| compound | case | theory | energy relative to the unstrained cell [meV/atom] | mean in-plane stress, positive in tension [GPa] |
|---|---|---|---|---|
| indium antimonide-I | +1% biaxial strain in the (111) plane | DFT-PBEsol | 1.451 | 0.833 |